Within RPBE//rev-vdW-DF2, the reaction HCOOH* → COOH* + H* on Ru(10-15) precovered with 1.8 PhEt per nm² (1.69 nm² cell, PhEt: ethylbenzene) (remark: the clean surface was searched harder than the layer; the saddle is mainly another motion than the bond's breaking; the clean surface's cell may differ in width; the clean surface's value is doubtful; the top lies below the separated reactants or products) is found to have a transition-state energy relative to that on the clean surface, both referenced to the gas phase of -0.13 eV. the reaction MoH2Cp2* + H* → MoHCp2* + H2* on Mo(110) precovered with 4.6 H per nm² (A = 1.75 nm²) was studied in rev-vdW-DF2 (remark: this method missed its lab check on clean surfaces' barriers; the clean surface was searched harder than the layer; only an estimate, as no saddle converged; the clean surface's cell may differ in width; the clean surface's value is doubtful), where its transition-state energy relative to that on the clean surface, both referenced to the gas phase equals -0.55 eV. Within r2SCAN+rVV10//rev-vdW-DF2, the dissociation of adsorbed AlH(CH3)2 into adsorbed AlH(CH3) and CH3 on the Al/Sc-terminated Al3Sc(111) surface bearing 4.3 N(CH3)2 per nm² (A = 1.16 nm²) (remark: the same calculation in rev-vdW-DF2 missed its lab check on clean surfaces' barriers; the barrier may be far too high, as the path may not begin at the reactant's lowest pose; the surface itself rearranges; it binds differently on the clean surface) is found to have a transition-state energy relative to that on the clean surface, both referenced to the gas phase of 1.01 eV. the reaction Si2Cl6* → SiCl2SiCl3* + Cl* on Ni/Si-terminated NiSi(111) precovered with 1.3 iPr-amd per nm² (1.54 nm² cell, iPr-amd: N,N'-diisopropylacetamidinate) was studied in RPBE//rev-vdW-DF2 (remark: the clean surface's cell may differ in width), where its transition-state energy relative to that on the clean surface, both referenced to the gas phase equals -0.21 eV. Within optB88-vdW//rev-vdW-DF2, the reaction Al(CH3)2Cl* → Al(CH3)Cl* + CH3* on Al-terminated RuAl(100) precovered with 2.5 Me-amd per nm² (1.61 nm² cell, Me-amd: N,N'-dimethylacetamidinate) (remark: the same calculation in rev-vdW-DF2 missed its lab check on clean surfaces' barriers; the layer rearranges into a higher form than its reference, and a lower one may exist; the clean surface's cell may differ in width) is found to have a transition-state energy relative to that on the clean surface, both referenced to the gas phase of 0.31 eV. the step IrF6* + Si* → IrF5* + SiF* on Ir(211) with a preadsorbed Si coverage of 3.7 nm⁻² (A = 1.09 nm²) was studied in RPBE//rev-vdW-DF2 (remark: only an estimate, as no saddle converged; the clean surface's value is doubtful; it binds differently on the clean surface), where its transition-state energy relative to that on the clean surface, both referenced to the gas phase equals -0.14 eV. Within rev-vdW-DF2, the reaction Rh(CH2CHCHCH2)(Cp)* + O* → Rh(CH2CHCHCH2)* + cyclo[CH(O)CHCHCHCH]* on Rh(211) precovered with 7.9 O per nm² (A = 1.78 nm²) (remark: this method missed its lab check on clean surfaces' barriers; the surface itself rearranges; the layer rearranges into a higher form than its reference, and a lower one may exist; the clean surface's value is doubtful; only an estimate, as no saddle converged; the clean surface's cell may differ in width) is found to have a transition-state energy relative to that on the clean surface, both referenced to the gas phase of 4.15 eV. Within r2SCAN+rVV10//rev-vdW-DF2, the reaction Ni(CH2CHCH2)(Cp)* → Ni(CH2CHCH)(Cp)* + H* on Ni-terminated δ-Ni2Si(100) (axes b < a < c) precovered with 5.7 CH3 per nm² (A = 1.05 nm²) (remark: the same calculation in rev-vdW-DF2 missed its lab check on clean surfaces' barriers; the layer rearranges into a higher form than its reference, and a lower one may exist; it binds differently on the clean surface) is found to have a transition-state energy relative to that on the clean surface, both referenced to the gas phase of 3.34 eV. the reaction Ni(EtCp)2* → Ni(EtCp)* + (EtCp)* on Al/Ni-terminated NiAl(110) precovered with 2.4 (EtCp) per nm² (A = 1.64 nm²) was studied in rev-vdW-DF2 (remark: this method missed its lab check on clean surfaces' barriers; the layer rearranges into a higher form than its reference, and a lower one may exist; the search may have missed a lower arrangement of the layer; DFT didn't follow the whole path; the saddle is mainly another motion than the bond's breaking; the clean surface's value is doubtful), where its transition-state energy relative to that on the clean surface, both referenced to the gas phase equals 1.74 eV. the decomposition of SiCl4* to SiCl3* + Cl* over silicon-terminated tetragonal MoSi2(112) with preadsorbed iodine (5.6 atoms/nm²) (A = 1.24 nm²) was studied in RPBE//rev-vdW-DF2 (remark: the barrier may be too high, as the path starts above the reactants' lowest state; the surface itself rearranges; the layer rearranges into a higher form than its reference, and a lower one may exist; the search may have missed a lower arrangement of the layer; it binds differently on the clean surface), where its transition-state energy relative to that on the clean surface, both referenced to the gas phase equals 2.55 eV. the reaction SiH2Cl2* → SiHCl2* + H* on Si-terminated NbSi2(10-12) precovered with 3.9 N(CH3)2 per nm² (1.53 nm² cell) was studied in rev-vdW-DF2 (remark: this method missed its lab check on clean surfaces' barriers; the surface itself rearranges; the layer rearranges into a higher form than its reference, and a lower one may exist; getting through the layer probably has a higher barrier; it binds differently on the clean surface), where its transition-state energy relative to that on the clean surface, both referenced to the gas phase equals 0.69 eV. Within optB88-vdW//rev-vdW-DF2, the surface reaction Al(CH3)3Br_ad → Al(CH3)3_ad + Br_ad on Al-terminated Al3Ta(110) in the presence of 8.6 coadsorbed C per nm² (A = 1.4 nm²) (remark: the same calculation in rev-vdW-DF2 missed its lab check on clean surfaces' barriers; the layer has a lower arrangement that the search missed; the surface itself rearranges; counts from the reactant's rearranged layer; may include a further rebuilding of the surface; the clean surface's value is doubtful) is found to have a transition-state energy relative to that on the clean surface, both referenced to the gas phase of -0.51 eV. Within r2SCAN+rVV10//rev-vdW-DF2, the reaction SiCl3OH* → SiCl2OH* + Cl* on Si-terminated Mo3Si(110) precovered with 11.8 O per nm² (1.35 nm² cell) (remark: the same calculation in rev-vdW-DF2 missed its lab check on clean surfaces' barriers; the layer has a lower arrangement that the search missed; the surface itself rearranges; the clean surface's value is doubtful) is found to have a transition-state energy relative to that on the clean surface, both referenced to the gas phase of 0.64 eV. the reaction CH3* → CH2* + H* on Si-terminated MnP-type RhSi(011) (axes b < a < c) precovered with 8.8 CH3 per nm² (A = 1.58 nm²) was studied in optB88-vdW//rev-vdW-DF2 (remark: the same calculation in rev-vdW-DF2 missed its lab check on clean surfaces' barriers; the layer has a lower arrangement that the search missed; counts from the reactant's rearranged layer; the search may have missed a lower arrangement of the layer), where its transition-state energy relative to that on the clean surface, both referenced to the gas phase equals 0.78 eV. the surface reaction Si2H6* → SiH3SiH2* + H* on silicon-terminated TaSi2(10-12) precovered with 7.9 CH3/nm² (A = 1.53 nm²) was studied in rev-vdW-DF2 (remark: this method missed its lab check on clean surfaces' barriers; the layer has a lower arrangement that the search missed; the layer rearranges into a higher form than its reference, and a lower one may exist; the barrier may be too low, as DFT didn't follow the whole path; it binds differently on the clean surface; the clean surface's value is doubtful), where its transition-state energy relative to that on the clean surface, both referenced to the gas phase equals 1.07 eV. Within r2SCAN+rVV10//rev-vdW-DF2, the reaction Ti(N(CH3)2)4* → Ti(N(CH3)2)3* + N(CH3)2* on Si-terminated C54-TiSi2(111) precovered with 7.7 CH3 per nm² (A = 1.82 nm²) (remark: the same calculation in rev-vdW-DF2 missed its lab check on clean surfaces' barriers; the barrier may be too high, as the path starts above the reactants' lowest state; the surface itself rearranges; the layer rearranges into a higher form than its reference, and a lower one may exist; the clean surface was searched harder than the layer; it binds differently on the clean surface) is found to have a transition-state energy relative to that on the clean surface, both referenced to the gas phase of 3.40 eV.